Formula & System & Theory & Nearest surface Rh distance from adsorbate O [Å] \\
\hline
O* on Rh(111) with 6.0 pre-adsorbed O* per nm² & slab area 1.01 × 10⁻¹⁴ cm² per cell & rev-vdW-DF2 & 1.96 \\